Calculated properties

formula & case & functional & remark & quadrupole coupling C_Q of ¹⁷O [MHz] \\
\hline
melt-quenched amorphous InGaZnO$_{4}$ (quench rate 3 K/ps) & O atom (bonded to 1 In and 2 Ga; to 2 In and 2 Ga without the defect; 3.23 Å from the defect) at an O vacancy holding two H (charge +2; as one H on metal and a hydroxyl; the missing O was bonded to 3 Ga; nearest metals Ga at 1.6 Å, Ga at 2.1 Å, Ga at 2.7 Å, Ga at 2.9 Å and In at 3.4 Å) & HSE06 on r2SCAN geometries & such values missed their lab check; a learned potential made the glass; includes a lasting rearrangement of the glass & 3.60 \\